Simulation summary

loss of H⁺ from [Y(C₂HO₄)(H₂O)₆]²⁺ with uptake of H₂O, giving [Y(C₂O₄)(H₂O)₇]⁺ in aqueous solution, ligand, in any protonation state: oxalate by PBE0-D3(BJ)/SMD//B3LYP-D4 with no outer waters and a literature proton hydration energy (remark: the same calculation in ωB97M-V/SMD missed its lab check; the method's mean absolute error on like measurements is 4.1 log units) => −log₁₀ Ka (T = 25 °C) 3.5
aqueous reaction [As(C₆H₄O₂)(OH)₄]⁻ → [AsO₃(C₆H₅O₂)]²⁻ + H₂O + H⁺, ligand, in any protonation state: catecholate by ωB97M-V/SMD//B3LYP-D4 with 12 explicit outer waters plus a DLPNO-CCSD(T) correction found without them (remark: the same calculation in ωB97M-V/SMD missed its lab check; the method's mean absolute error on like measurements is 1.9 log units) => −log₁₀ Ka (T = 25 °C) 3.9
reaction [Ba(C₃H₃O₄)(H₂O)₈]⁺(aq) ⇌ [Ba(C₃H₂O₄)(H₂O)₈](aq) + H⁺(aq), ligand, in any protonation state: malonate by PBE0-D3(BJ)/SMD//B3LYP-D4 with no outer waters and a literature proton hydration energy (remark: the same calculation in ωB97M-V/SMD missed its lab check; the method's mean absolute error on like measurements is 4.1 log units) => −log₁₀ Ka (T = 25 °C) 9.3
the aqueous equilibrium [Ce(C6H6O7)(H2O)5]²⁺ ⇌ [Ce(C6H5O7)(H2O)5]⁺ + H⁺, ligand, in any protonation state: citrate by ωB97M-V/C-PCM//B3LYP-D4 with no outer waters and a literature proton hydration energy (remark: the same calculation in ωB97M-V/SMD missed its lab check) => −log₁₀ Ka (T = 25 °C) -4.6
reaction [Ce(C₁₀H₁₃N₂O₈)(H₂O)₂](aq) ⇌ [Ce(C₁₀H₁₂N₂O₈)(H₂O)₂]⁻(aq) + H⁺(aq), ligand, in any protonation state: ethylenediaminetetraacetate by PBE0-D3(BJ)/SMD//B3LYP-D4 with 12 explicit outer waters (remark: the same calculation in ωB97M-V/SMD missed its lab check; the method's mean absolute error on like measurements is 2.2 log units) => −log₁₀ Ka (T = 25 °C) 3.9
the aqueous equilibrium [Al(C10H13N2O8)(H2O)] ⇌ [Al(C10H12N2O8)]⁻ + H2O + H⁺, ligand, in any protonation state: ethylenediaminetetraacetate by LC-ωPBE-D3(BJ)/SMD//B3LYP-D4 with no outer waters and a literature proton hydration energy (remark: the same calculation in ωB97M-V/SMD missed its lab check; the method's mean absolute error on like measurements is 4.1 log units) => −log₁₀ Ka (T = 25 °C) -3.1
aqueous-phase deprotonation reaction [Sc(NO₃)(H₂O)₅]²⁺ → [Sc(NO₃)(OH)(H₂O)₄]⁺ + H⁺, ligand, in any protonation state: nitrate by r²SCAN-D4/SMD//B3LYP-D4 with no outer waters and a literature proton hydration energy (remark: the same calculation in ωB97M-V/SMD missed its lab check; the method's mean absolute error on like measurements is 4.0 log units) => −log₁₀ Ka (T = 25 °C) 0.3
aqueous equilibrium [Sr(C2H6O7P2)(H2O)5] + 2 H2O ⇌ [Sr(C2H5O7P2)(H2O)7]⁻ + H⁺, ligand, in any protonation state: 1-hydroxyethane-1,1-diphosphonate by ωB97M-V/SMD//B3LYP-D4 with 12 explicit outer waters (remark: this method missed its lab check; the method's mean absolute error on like measurements is 1.6 log units) => −log₁₀ Ka (T = 25 °C) 8.0, standard Gibbs free energy change for the reaction at 25 °C 45.5 kJ/mol
aqueous-phase deprotonation reaction [Pt(C₆H₅N₃)(H₂O)₃]²⁺ → [Pt(C₆H₅N₃)(OH)(H₂O)₂]⁺ + H⁺, ligand, in any protonation state: benzotriazole by ωB97M-V/SMD//B3LYP-D4 with no outer waters and a literature proton hydration energy (remark: this method missed its lab check; the method's mean absolute error on like measurements is 4.1 log units) => −log₁₀ Ka (T = 25 °C) -2.7, standard Gibbs free energy change for the reaction at 25 °C -15.4 kJ/mol
aqueous equilibrium [Ce(C2H4O2)(OH)(H2O)7]³⁺ ⇌ [Ce(C2H3O2)(OH)(H2O)5]²⁺ + 2 H2O + H⁺, ligand, in any protonation state: acetate by PBE0-D3(BJ)/SMD//B3LYP-D4 with 12 explicit outer waters (remark: the same calculation in ωB97M-V/SMD missed its lab check; the method's mean absolute error on like measurements is 2.2 log units) => −log₁₀ Ka (T = 25 °C) -3.5
conversion of aqueous [Ba(H₂O)₉]²⁺ to [Ba(OH)(H₂O)₇]⁺ and H⁺ accompanied by loss of one H₂O by PBE0-D3(BJ)/SMD//B3LYP-D4 with 12 explicit outer waters (remark: the same calculation in ωB97M-V/SMD missed its lab check; the method's mean absolute error on like measurements is 2.2 log units) => −log₁₀ Ka (T = 25 °C) 9.5
the aqueous equilibrium [TeO(C2O4)(OH)3]⁻ + H2O ⇌ [TeO(C2O4)(OH)4]²⁻ + H⁺, ligand, in any protonation state: oxalate by ωB97M-V/SMD//B3LYP-D4 with no outer waters and a literature proton hydration energy (remark: this method missed its lab check; the method's mean absolute error on like measurements is 4.1 log units) => −log₁₀ Ka (T = 25 °C) 7.6, standard Gibbs free energy change for the reaction at 25 °C 43.6 kJ/mol
the aqueous equilibrium [Mn(CH2N5)(H2O)5]⁺ ⇌ [Mn(CH2N5)(OH)(H2O)4] + H⁺, ligand, in any protonation state: 5-aminotetrazolate by PBE0-D3(BJ)/SMD//B3LYP-D4 with 12 explicit outer waters (remark: the same calculation in ωB97M-V/SMD missed its lab check; the method's mean absolute error on like measurements is 2.2 log units) => −log₁₀ Ka (T = 25 °C) 7.7
reaction [Ca(HSO₄)(H₂O)₇]⁺(aq) ⇌ [Ca(SO₄)(H₂O)₇](aq) + H⁺(aq), ligand, in any protonation state: sulfate by PBE0-D3(BJ)/SMD//B3LYP-D4 with no outer waters and a literature proton hydration energy (remark: the same calculation in ωB97M-V/SMD missed its lab check; the method's mean absolute error on like measurements is 4.1 log units) => −log₁₀ Ka (T = 25 °C) 3.1
the aqueous equilibrium [Ca(C2H6O7P2)(H2O)5] + H2O ⇌ [Ca(C2H5O7P2)(H2O)6]⁻ + H⁺, ligand, in any protonation state: 1-hydroxyethane-1,1-diphosphonate by ωB97M-V/C-PCM//B3LYP-D4 with no outer waters and a literature proton hydration energy (remark: the same calculation in ωB97M-V/SMD missed its lab check) => −log₁₀ Ka (T = 25 °C) 10.7
aqueous-phase deprotonation reaction [Pd(C₂H₇NO)(H₂O)₂]²⁺ → [Pd(C₂H₆NO)(H₂O)₂]⁺ + H⁺, ligand, in any protonation state: ethanolamine by PBE0-D3(BJ)/SMD//B3LYP-D4 with no outer waters and a literature proton hydration energy (remark: the same calculation in ωB97M-V/SMD missed its lab check; the method's mean absolute error on like measurements is 4.1 log units) => −log₁₀ Ka (T = 25 °C) 0.9